Computed values

At the r2SCAN level, Mg4Pd2In5 (P2/m, no. 10) shows a color coordinate L* of 93, a color coordinate a* of 0.00, a b* coordinate in CIELAB colour space of 2 and a colour coordinate C* (CIELAB) of 2.
At the r2SCAN level, BaCu6As2 (P4/mmm, no. 123) shows a color coordinate L* of 74, a color coordinate a* of -3, a b* coordinate in CIELAB colour space of 7 and a colour coordinate C* (CIELAB) of 7.
According to r2SCAN, Ca2YPt7P3 (I-4m2, no. 119) has a color coordinate L* of 78, a color coordinate a* of -2, a b* coordinate in CIELAB colour space of 6 and a colour coordinate C* (CIELAB) of 6.
According to r2SCAN, Sc5PtAg4 (P4/mmm, no. 123) has a color coordinate L* of 67, a color coordinate a* of 10, a b* coordinate in CIELAB colour space of 5 and a colour coordinate C* (CIELAB) of 11.
According to r2SCAN, PtAlSn (F-43m) has a color coordinate L* of 62, a color coordinate a* of 21, a b* coordinate in CIELAB colour space of -9 and a colour coordinate C* (CIELAB) of 23.
At the r2SCAN level, TiV2AuN (P4/mmm, no. 123) shows a color coordinate L* of 79, a color coordinate a* of -2, a b* coordinate in CIELAB colour space of 2 and a colour coordinate C* (CIELAB) of 3.
At the r2SCAN level, Hf5Ge4 (P63/mcm, no. 193) shows a color coordinate L* of 77, a color coordinate a* of -1, a b* coordinate in CIELAB colour space of 5 and a colour coordinate C* (CIELAB) of 5.
At the r2SCAN level, CrNiB (C2/m) shows a color coordinate L* of 81, a color coordinate a* of 2, a b* coordinate in CIELAB colour space of 3 and a colour coordinate C* (CIELAB) of 4.
At the r2SCAN level, Ba5YO6 (C2/m, no. 12) shows a color coordinate L* of 25, a color coordinate a* of -2, a b* coordinate in CIELAB colour space of -15 and a colour coordinate C* (CIELAB) of 16.
According to r2SCAN, AuAsSe (P1) has a color coordinate L* of 73, a color coordinate a* of 1, a b* coordinate in CIELAB colour space of 6 and a colour coordinate C* (CIELAB) of 6.
At the r2SCAN level, Y2CdGe2 (P4/mbm, no. 127) shows a color coordinate L* of 76, a color coordinate a* of -1, a b* coordinate in CIELAB colour space of 0.00 and a colour coordinate C* (CIELAB) of 1.
At the r2SCAN level, Cu5Ge (C2/m, no. 12) shows a color coordinate L* of 83, a color coordinate a* of 3, a b* coordinate in CIELAB colour space of 3 and a colour coordinate C* (CIELAB) of 4.